Task: estimate the r2SCAN meta-GGA result for MgCd4S3Te2 [I-4m2] (remark: doubtful).
Answer: hole mass (harmonic mean over directions) 0.393 m_e

Q: What does r2SCAN meta-GGA give for BaSiTe3 [P-1] (remark: without LO-TO splitting)?
A: The top optical phonon is 384 cm-1.